Ag3AuBa2Bi4 (P-4m2); r2SCAN+rVV10; DOS at E_F with SOC: 0.34 per eV per atom
AuInTiZr (P4mm); r²SCAN; DOS at E_F with SOC: 0.73 per eV per atom
GdSSb (P4/nmm); r²SCAN; DOS at E_F with SOC: 0.09 per eV per atom
CaPuBr4 (C2/m); r2SCAN+rVV10; DOS at E_F with SOC: 0.31 per eV per atom